Simulation summary

PBEsol on HSE06 geometries run on AlN (aluminium nitride), Al-site vanadium, defect charge -1, electron spin 3/2, point symmetry ~C1 finished: N↑ − N↓ summed over all Al atoms = 0.28 electrons, N↑ − N↓ summed over all N atoms = 0.33 electrons, N↑ − N↓ summed over all V atoms = 2.40 electrons
HSE06 run on alpha-aluminium oxide, Al-site Mg complexed with Al-site Ga, q = +1, S = 1, approximate C1 symmetry finished: N↑ − N↓ summed over all Al atoms = -0.04 electrons, N↑ − N↓ summed over all Ga atoms = 0.00 electrons, N↑ − N↓ summed over all Mg atoms = 0.00 electrons, N↑ − N↓ summed over all O atoms = 2.04 electrons